## initially clean MgO(100) in which O is replaced by 2 F, 5.7 per square nanometre, recoil ejection of Mg from the surface, kick along the outward normal to Mg, 1 Mg-O and 4 Mg-F bonds to the surface, 0.16 Å below the highest atom, 1.41 nm² cell at 0 K, one trajectory at 13.44 eV recoil
r2SCAN molecular dynamics results
elevation of Mg relative to its starting height at an elapsed time of 53.37 fs: 3.55 Å
elevation of Mg relative to its starting height at an elapsed time of 68.48 fs: 4.09 Å
elevation of Mg relative to its starting height at an elapsed time of 82.92 fs: 4.53 Å